Formula & Space group & Case & Theory & Result \\
\hline
PdTaNbS6 & - & sheet & DFT-PBEsol & work function 5.58 eV \\
Hf2CuAl & P3m1 & - & SevenNet-0 (machine-learned potential) & shear modulus (Hill average) 12.94 GPa; Young's modulus (Hill average) 36.80 GPa; elastic constant C11 90.66 GPa; elastic constant C12 76.68 GPa; elastic constant C13 63.89 GPa; elastic constant C33 123.5 GPa \\